| crystal | system | method | remark | result |
|---|---|---|---|---|
| WO2Cl2* dissociation to WOCl2* + O* on the (112) face of Si-terminated tetragonal WSi2 carrying 4.0 N(CH3)2 per nm² | slab area 1.24 × 10⁻¹⁴ cm² per cell | harmonic transition-state theory on RPBE//rev-vdW-DF2 | the surface itself rearranges; the layer rearranges into a higher form than its reference, and a lower one may exist; may be too fast, as any rise to the separated fragments isn't counted; the reactant is unbound in this method, so this means little | log10(kf/s⁻¹) at 200 °C 3.9; log10(kf/s⁻¹) at 300 °C 5.5; log10(kf/s⁻¹) at 400 °C 6.6 |
| zinc-doped 4H-SiC (P6_3mc) containing 3.0×10²¹ cm⁻³ of substitutional Zn_Si (6.25% of that sublattice) | neutral dopant in a periodic supercell, hexagonal site with 4 C neighbors, undoped r2SCAN lattice parameters, 3m site symmetry, without SOC | LAK on r2SCAN geometries | not checked against measurements; another form is close in energy, and other methods may prefer it; its carriers are neither clearly free nor bound; the valence band edge is ill-defined | ΔE on doping, lowest split VBM level (majority spin) -0.243 eV; spectral weight (SW) of the lowest-energy majority-spin level arising from VBM splitting 56 %; shift due to doping of the second-lowest majority-spin level arising from the splitting of the valence band maximum (VBM) 0.670 eV; spectral weight of the second-lowest-energy component of the split valence band maximum in the majority-spin channel 36 % |
| SnO2(110) (rutile), hydroxylated, with 4.7 terminal OH/nm² and 4.7 bridging OH/nm² | C atom (in C2F3O2; bonded to 3 F and C) of the adsorbed product of the step OH* + CF3COOH → O2CCF3* + H2O, surface concentration Γ = 0.78 nm⁻² | r2SCAN on r2SCAN+rVV10 geometries | the product may have lower forms | atoms-in-molecules (AIM) charge on C in the ground state 1.89 e; net Bader charge of the core-ionized carbon atom, core-hole charge included 0.94 e; core-hole-induced increase in the adsorbate's Bader electron count (overestimates CT) 0.14 |
| amorphous In-Ga-Zn-O (In:Ga:Zn = 1:3:2) | Ga atom (neighbours O at 1.83, 1.83, 1.85 and 1.95 Å; nearest metal Ga at 2.95 Å; 2.27 Å from the defect) at interstitial H (charge +1; as a hydroxyl; nearest metals Ga at 2.3 Å, Zn at 2.4 Å, Zn at 2.5 Å, Zn at 2.7 Å and Ga at 2.9 Å) | LAK ΔSCF on r2SCAN geometries | not checked against measurements; a learned potential made the glass; includes a lasting rearrangement of the glass; without the cell's charged background, about 0.2 eV higher per unit of positive charge | Ga 2p binding energy relative to the average for gallium in the defect-free film 0.61 eV |